orthorhombic Ga2Li3Ni3 [Pmmm, orthorhombic] by PBEsol+DMFT => largest long-lived d-shell local moment in the paramagnetic state 0.066 μB, max. d-shell μ_inst 0.958 μB, quasiparticle mass enhancement 1/Z 1.214